Computed values

GdTaO₄ (gadolinium tantalate) (No. 13) by r²SCAN -> density 8.81 g/cm³, energy above competing phases -63 meV/atom, cohesive energy 7.40 eV/atom
TiPt₅P (No. 123) by r²SCAN -> density 16.45 g/cm³, energy above competing phases 4 meV/atom, cohesive energy 5.94 eV/atom, states at Fermi level 0.50 per eV per atom
Ac₂Ru₂Al (No. 64) by r²SCAN -> density 9.56 g/cm³, energy above competing phases 86 meV/atom, states at Fermi level 0.55 per eV per atom
K₂La₂Bi₂O (No. 139) by r2SCAN+rVV10 -> density 5.59 g/cm³, energy above competing phases 82 meV/atom, cohesive energy 4.11 eV/atom, states at Fermi level 0.14 per eV per atom
LaPa₃As₄ (No. 221) by r²SCAN -> density 9.31 g/cm³, cohesive energy 5.63 eV/atom, states at Fermi level 1.178 per eV per atom
ThRh₂Ge₂ (No. 139) by r2SCAN+rVV10 -> density 10.80 g/cm³, energy above competing phases 21 meV/atom, cohesive energy 6.17 eV/atom, states at Fermi level 0.62 per eV per atom
rock-salt yttrium nitride (No. 225) by GGA-PBE -> density 5.79 g/cm³, cohesive energy 6.43 eV/atom; vs experiment: density 5.9 g/cm³ (cubic, theoretical density), cohesive energy 1197 kJ/mol (heats of formation)
ScGaO₃ (No. 194) by r²SCAN -> density 4.92 g/cm³, energy above competing phases 14 meV/atom, cohesive energy 6.04 eV/atom
Ba4PtO6 (R-3c) by r²SCAN -> density 7.25 g/cm³, energy above competing phases -27 meV/atom, cohesive energy 5.17 eV/atom
SC16 copper(I) chloride by r²SCAN -> density 4.76 g/cm³, energy above competing phases 77 meV/atom, cohesive energy 3.13 eV/atom; vs experiment: CuCl (F-43m): cohesive energy 142.7 kcal/mol; CuCl (nantokite, F-43m): density 4.14 g/cm³ (measured specific gravity)
ceria (CeO2) (Fm-3m) by r²SCAN -> density 7.11 g/cm³, energy above competing phases -129 meV/atom, cohesive energy 6.94 eV/atom; vs experiment: density 7.3 g/cm³ (approximate)
PbO2 (P-3m1) by optB86b-vdW -> density 8.93 g/cm³, energy above competing phases 118 meV/atom; vs experiment: PbO2 (β, P42/mnm): density 9.375 g/cm³ (single crystal)